{"compound": "O vacancy with added 2 H near the interface of SiO2 on the polar faces of 4H-SiC", "system": "0.9 Å into the a-SiO2 from interface 1, (0001) Si face of 4H-SiC in contact with SiO2", "method": "HSE06", "remark": "one site in one model; the passivant doesn't stay bonded at the defect; this method missed its lab check", "a_iso (29Si, atom with the most spin, q = +3) [MHz]": -473.9}
{"compound": "Ge vacancy close to the interface of a Si0.5Ge0.5 epilayer pseudomorphically strained to Si(001)", "system": "0.7 Å from interface 1 on the Si0.5Ge0.5 side, at a site with 1 Ge and 3 Si nearest neighbours", "method": "HSE06", "remark": "one site in one model; this method missed its lab check", "a_iso (29Si, atom with the most spin, q = -1) [MHz]": -406.6}
{"compound": "an O vacancy near the interface of SiO2 on the polar faces of GaN", "system": "4.8 Å into the amorphous SiO2 from interface 2, the N face, (000-1), of GaN against SiO2, at a site bonded to 2 Si", "method": "HSE06", "remark": "one site in one model; this method missed its lab check", "a_iso (29Si, atom with the most spin, q = +1) [MHz]": -1405.5}
{"compound": "Si dangling bond backed by two O and one Si near the SiO2/Si(001) interface (model 2)", "system": "in the amorphous SiO2, 0.9 Å away from interface 1", "method": "HSE06", "remark": "one site in one model; this method missed its lab check", "a_iso (29Si, atom with the most spin, q = 0) [MHz]": -697.1}
{"compound": "Si dangling bond (Si_2O≡Si•) near the interface of the HfO2/SiO2 stack with Si(001) (model 2)", "system": "0.6 Å from the bottom SiO2/Si(001) interface (interface 4), on the Si side", "method": "HSE06", "remark": "one site in one model; this method missed its lab check", "a_iso (29Si, atom with the most spin, q = 0) [MHz]": -461.4}
{"compound": "Si vacancy near the pseudomorphic Si0.75Ge0.25/Si(001) interface", "system": "2.0 Å into the Si from interface 1, Si coordination 4", "method": "HSE06", "remark": "one site in one model; this method missed its lab check", "a_iso (29Si, atom with the most spin, q = -1) [MHz]": -366.5}
{"compound": "a Ge vacancy near the interface of SiO2 on Si0.75Ge0.25(001) strained to Si", "system": "0.5 Å into the Si0.75Ge0.25 from interface 1, at a site bonded to 1 Ge + 3 Si", "method": "HSE06", "remark": "one site in one model; this method missed its lab check", "a_iso (29Si, atom with the most spin, q = -1) [MHz]": -372.2}
{"compound": "Ge2O≡Si• center near the interface of HfO2/SiO2 with Si0.75Ge0.25(001) coherently strained to Si", "system": "lower Si0.75Ge0.25 (001) face against SiO2, interface 4, 0.4 Å into Si0.75Ge0.25", "method": "HSE06", "remark": "one site in one model; this method missed its lab check", "a_iso (29Si, atom with the most spin, q = 0) [MHz]": -480.3}
{"compound": "an N vacancy near the interface of Si2N2O on Si(001)", "system": "0.7 Å into the amorphous Si2N2O from interface 2, at a site bonded to 3 Si", "method": "HSE06", "remark": "one site in one model; the defect moves or rebonds away from this site; this method missed its lab check", "a_iso (29Si, atom with the most spin, q = 0) [MHz]": -249.7}
{"compound": "a Si dangling bond (backed by three Si) near the interface of Al2O3/SiO2 on Si(001)", "system": "0.7 Å into the Si from interface 4, the lower (001) face of Si against SiO2", "method": "HSE06", "remark": "one site in one model; this method missed its lab check", "a_iso (29Si, atom with the most spin, q = 0) [MHz]": -278.7}
{"compound": "Si dangling bond back-bonded to two Si and one O near the HfO2/Si(001) interface", "system": "0.6 Å from the bottom HfO2/Si(001) interface (interface 2), on the Si side", "method": "HSE06", "remark": "one site in one model; this method missed its lab check", "a_iso (29Si, atom with the most spin, q = 0) [MHz]": -408.9}
{"compound": "oxygen vacancy with added fluorine near the interface between Si4O5N2 and (001) silicon", "system": "in the amorphous Si4O5N2, 0.3 Å away from interface 1", "method": "HSE06", "remark": "one site in one model; this method missed its lab check", "a_iso (29Si, atom with the most spin, q = 0) [MHz]": -277.1}
{"compound": "O vacancy close to the Si(001)/Al2O3 interface", "system": "in a-Al2O3 at a distance of 1.4 Å from interface 1, where the upper Si(001) surface meets Al2O3, position coordinated to 2 Al and 1 Si", "method": "HSE06", "remark": "one site in one model; this method missed its lab check", "a_iso (29Si, atom with the most spin, q = +1) [MHz]": -432.3}
{"compound": "Si DB with three Si nearest neighbours near the interface of Si(001)/SiO2/ZrO2", "system": "0.6 Å into the silicon from its upper (001) interface with SiO2 (interface 1)", "method": "HSE06", "remark": "one site in one model; this method missed its lab check", "a_iso (29Si, atom with the most spin, q = 0) [MHz]": -261.8}
{"compound": "O vacancy near the interface, SiO2 on Si3N4", "system": "2-coordinated site (all Si) in amorphous SiO2, 5.2 Å away from interface 2", "method": "HSE06", "remark": "one site in one model; this method missed its lab check", "a_iso (29Si, atom with the most spin, q = +1) [MHz]": -1102.0}
{"compound": "an N vacancy near the interface of Si3N4 on Si(111)", "system": "3.6 Å into the amorphous Si3N4 from interface 2, at a site bonded to 3 Si", "method": "HSE06", "remark": "one site in one model; the carrier is trapped on other atoms nearby; this method missed its lab check", "a_iso (29Si, atom with the most spin, q = +2) [MHz]": -1083.2}
{"compound": "Si dangling bond back-bonded to two Si and one O near the interface of the Hf0.5Zr0.5O2/SiO2/Si(001) stack", "system": "0.5 Å from the bottom SiO2/Si(001) interface (interface 4), on the Si side", "method": "HSE06", "remark": "one site in one model; this method missed its lab check", "a_iso (29Si, atom with the most spin, q = 0) [MHz]": -444.8}
{"compound": "an O vacancy near the interface of orthorhombic Hf0.5Zr0.5O2(100) on amorphous SiO2", "system": "4.4 Å into the amorphous SiO2 from interface 1, at a site bonded to 2 Si", "method": "HSE06", "remark": "one site in one model; this method missed its lab check", "a_iso (29Si, atom with the most spin, q = +1) [MHz]": -1215.4}
{"compound": "an O vacancy near the interface of amorphous SiO2 on amorphous InGaZnO4", "system": "4.1 Å into the amorphous SiO2 from interface 1, at a site bonded to 2 Si", "method": "HSE06", "remark": "one site in one model; this method missed its lab check", "a_iso (29Si, atom with the most spin, q = +1) [MHz]": -1280.2}